Computed values

A free-standing 2.95 nm thick (110) film of RuAl in Pm-3m (14 atomic layers, with 7.9 O atoms/nm² adsorbed in an ordered layer on the top face) was studied in r²SCAN (remark: magnetic here, unlike the bulk, perhaps spuriously), where its relaxed interlayer spacing d_1,2 (layers numbered from the top) equals 2.174 Å, its relaxed interlayer spacing d_2,3 (layers numbered from the top) equals 2.109 Å and its relaxed interlayer spacing d_3,4 (layers numbered from the top) equals 2.117 Å.
A suspended (100)-oriented film, 3.04 nm in thickness, of cubic Rh in Fm-3m, No. 225 (16 ML thick) was studied in r²SCAN, where its relaxed interlayer spacing d_1,2 (layers numbered from the top) equals 1.821 Å, its relaxed interlayer spacing d_2,3 (layers numbered from the top) equals 1.907 Å and its relaxed interlayer spacing d_3,4 (layers numbered from the top) equals 1.913 Å.
A suspended (100)-oriented film, 1.79 nm in thickness, of orthorhombic NiSi in Pnma, No. 62 (28 atomic layers, Si termination top and bottom, bulk-truncated d12(Si–Ni) = 0.87 Å) was studied in r²SCAN, where its relaxed interlayer spacing d_1,2 (layers numbered from the top) equals 0.811 Å, its relaxed interlayer spacing d_2,3 (layers numbered from the top) equals 0.071 Å and its relaxed interlayer spacing d_3,4 (layers numbered from the top) equals 0.771 Å.
Within r²SCAN, a suspended (111)-oriented film, 3.11 nm in thickness, of cubic Ir in Fm-3m, No. 225 (thickness: 14 atomic layers, adsorbate: O (ordered, top side only), coverage: 7.8 atoms/nm²) is found to have a relaxed interlayer spacing d_1,2 (layers numbered from the top) of 2.258 Å, a relaxed interlayer spacing d_2,3 (layers numbered from the top) of 2.211 Å and a relaxed interlayer spacing d_3,4 (layers numbered from the top) of 2.230 Å.
Within r²SCAN, a suspended (110)-oriented film, 1.4 nm in thickness, of cubic Ta in Im-3m, No. 229 (6 ML thick) is found to have a relaxed interlayer spacing d_1,2 (layers numbered from the top) of 2.230 Å, a relaxed interlayer spacing d_2,3 (layers numbered from the top) of 2.340 Å and a relaxed interlayer spacing d_3,4 (layers numbered from the top) of 2.339 Å.
Within r²SCAN, a suspended (110)-oriented film, 1.47 nm in thickness, of cubic RhAl in Pm-3m, No. 221 (7 ML thick) is found to have a relaxed interlayer spacing d_1,2 (layers numbered from the top) of 2.107 Å, a relaxed interlayer spacing d_2,3 (layers numbered from the top) of 2.099 Å and a relaxed interlayer spacing d_3,4 (layers numbered from the top) of 2.100 Å.
Within r²SCAN, a free-standing 0.67 nm thick (100) film of NbP in I41md (4 atomic layers) is found to have a relaxed interlayer spacing d_1,2 (layers numbered from the top) of 1.548 Å, a relaxed interlayer spacing d_2,3 (layers numbered from the top) of 1.748 Å and a relaxed interlayer spacing d_3,4 (layers numbered from the top) of 1.548 Å.
Within r²SCAN, a suspended (0001)-oriented film, 1.49 nm in thickness, of hexagonal Ru in P63/mmc, No. 194 (7 ML thick) is found to have a relaxed interlayer spacing d_1,2 (layers numbered from the top) of 2.048 Å, a relaxed interlayer spacing d_2,3 (layers numbered from the top) of 2.138 Å and a relaxed interlayer spacing d_3,4 (layers numbered from the top) of 2.142 Å.
Within r²SCAN, a free-standing 0.73 nm thick (11-20) film of TaN in P-6m2 (5 atomic layers) (remark: magnetic here, unlike the bulk, perhaps spuriously) is found to have a relaxed interlayer spacing d_1,2 (layers numbered from the top) of 1.334 Å, a relaxed interlayer spacing d_2,3 (layers numbered from the top) of 1.492 Å and a relaxed interlayer spacing d_3,4 (layers numbered from the top) of 1.493 Å.
Within GGA-PBEsol, a suspended (110)-oriented film, 3.05 nm in thickness, of cubic Pt in Fm-3m, No. 225 (22 ML thick) is found to have a relaxed interlayer spacing d_1,2 (layers numbered from the top) of 1.171 Å, a relaxed interlayer spacing d_2,3 (layers numbered from the top) of 1.497 Å and a relaxed interlayer spacing d_3,4 (layers numbered from the top) of 1.354 Å.
Within r²SCAN, a suspended (110)-oriented film, 0.76 nm in thickness, of cubic Cu in Fm-3m, No. 225 (thickness: 6 atomic layers, adsorbate: H (ordered, top side only), coverage: 5.5 atoms/nm²) is found to have a relaxed interlayer spacing d_1,2 (layers numbered from the top) of 1.222 Å, a relaxed interlayer spacing d_2,3 (layers numbered from the top) of 1.282 Å and a relaxed interlayer spacing d_3,4 (layers numbered from the top) of 1.252 Å.
A suspended (111)-oriented film, 1.55 nm in thickness, of cubic NiSi2 in Fm-3m, No. 225 (15 atomic layers, Si termination top and bottom, bulk-truncated d12(Si–Ni) = 0.78 Å) was studied in r²SCAN, where its relaxed interlayer spacing d_1,2 (layers numbered from the top) equals 0.709 Å, its relaxed interlayer spacing d_2,3 (layers numbered from the top) equals 0.696 Å and its relaxed interlayer spacing d_3,4 (layers numbered from the top) equals 1.589 Å.
Within r²SCAN, a suspended (111)-oriented film, 3.07 nm in thickness, of cubic Al3Sc in Pm-3m, No. 221 (thickness: 13 atomic layers, adsorbate: H (ordered, top side only), coverage: 3.5 atoms/nm²) is found to have a relaxed interlayer spacing d_1,2 (layers numbered from the top) of 2.414 Å, a relaxed interlayer spacing d_2,3 (layers numbered from the top) of 2.387 Å and a relaxed interlayer spacing d_3,4 (layers numbered from the top) of 2.362 Å.
Within r²SCAN, a free-standing 0.66 nm thick (100) film of CoSi in P213 (12 atomic layers, both faces Co/Si-terminated and cut 0.87 Å above the next Co/Si layer, with 5.2 H atoms/nm² adsorbed in an ordered layer on the top face) (remark: magnetic here, unlike the bulk, perhaps spuriously) is found to have a relaxed interlayer spacing d_1,2 (layers numbered from the top) of 0.058 Å, a relaxed interlayer spacing d_2,3 (layers numbered from the top) of 0.679 Å and a relaxed interlayer spacing d_3,4 (layers numbered from the top) of 0.210 Å.
A suspended (11-20)-oriented film, 0.73 nm in thickness, of hexagonal WC in P-6m2, No. 187 (5 ML thick) was studied in r²SCAN (remark: magnetic here, unlike the bulk, perhaps spuriously), where its relaxed interlayer spacing d_1,2 (layers numbered from the top) equals 1.312 Å, its relaxed interlayer spacing d_2,3 (layers numbered from the top) equals 1.468 Å and its relaxed interlayer spacing d_3,4 (layers numbered from the top) equals 1.468 Å.
A suspended (100)-oriented film, 1.9 nm in thickness, of cubic RuSi in Pm-3m, No. 221 (13 atomic planes thick, silicon outermost on each side) was studied in r²SCAN, where its relaxed interlayer spacing d_1,2 (layers numbered from the top) equals 1.553 Å, its relaxed interlayer spacing d_2,3 (layers numbered from the top) equals 1.390 Å and its relaxed interlayer spacing d_3,4 (layers numbered from the top) equals 1.512 Å.